Calculated properties

Within LDA, MoO3 in Ama2 (on the lattice of CrO3) (remark: doubtful) is found to have a harmonic average of the effective mass of holes over crystal directions of 2.037 m_0.

Zn3MgTe4 in P3m1 (at the lattice parameters of CdZn3Te4) was studied in GGA-PBE, where its harmonic average of the effective mass of holes over crystal directions equals 0.240 m_0.